Computed values

| Formula | Space group | Functional | Remark | Result |
|---|---|---|---|---|
| SnGe2N4 | P21/m | DFT (PBE) | doubtful | hole mass (harmonic mean over directions) 5.601 m_e |
| CdZn4S5 | R3m | DFT-LDA | - | hole mass (harmonic mean over directions) 0.517 m_e |
| SnGe7SSe5Te2 | Pm | rev-vdW-DF2 | - | hole mass (harmonic mean over directions) 0.347 m_e; energy of mixing from Ge8SSe5Te2 and Sn8SSe5Te2 in the Pm structure 1.336 meV/atom |
| Sc2Al3GaN6 | Cm | DFT (PBEsol) | - | hole mass (harmonic mean over directions) 0.635 m_e; energy of mixing from Sc5GaN6 and Al5GaN6 in the C2/m structure 85.52 meV/atom |
| K2AlInTe4 | I-42m | PBEsol+D3(BJ) | - | hole mass (harmonic mean over directions) 0.552 m_e; shear modulus (Hill average) 17.45 GPa; Young's modulus (Hill average) 42.82 GPa; highest zone-centre vibration of the computed cell 302.4 cm⁻¹; energy of mixing from KInTe2 and KAlTe2 in the I4/mcm structure 3.667 meV/atom; Poisson's ratio (Hill average) 0.227 |
| Cd6SeS5 | Cm | DFT (PBEsol) | - | hole mass (harmonic mean over directions) 0.248 m_e; shear modulus (Hill average) 17.25 GPa; Young's modulus (Hill average) 47.21 GPa; highest zone-centre vibration of the computed cell 291.3 cm⁻¹; energy of mixing from CdSe and CdS in the F-43m structure 2.454 meV/atom; Poisson's ratio (Hill average) 0.368 |
| As2S3 | Pnma | PBE+D3(BJ) | doubtful | hole mass (harmonic mean over directions) 0.837 m_e |
| SnGe2SiO8 | P-1 | DFT (PBEsol) | - | hole mass (harmonic mean over directions) 1.334 m_e; shear modulus (Hill average) 130.9 GPa; Young's modulus (Hill average) 330.6 GPa; highest zone-centre vibration of the computed cell 818.8 cm⁻¹; energy of mixing from Ge3SiO8 and Sn3SiO8 in the C2/m structure 27.50 meV/atom |